Calculated properties

r2SCAN predicts that FrAtBr [#139] has a net moment of 0.00 μB per atom.

r2SCAN predicts that BiRhTe [P213] has a net moment of 0.00 μB per atom.

r2SCAN+rVV10 predicts that VReCl6 [#157] has a net moment of 0.00 μB per atom.

r2SCAN predicts that SrMnAs2 [#62] has a net moment of 0.00 μB per atom.

r2SCAN+rVV10 gives SrCaOI2 [C2/m] a net moment of 0.00 μB per atom.

HSE06 predicts that tetragonal PbTiO3 has a net moment of 0.00 μB per atom.

r2SCAN gives LaCeNi4As4 [#123] a net moment of 0.00 μB per atom.

PBE gives Mn3InC [#166] a net moment of 0.00 μB per atom.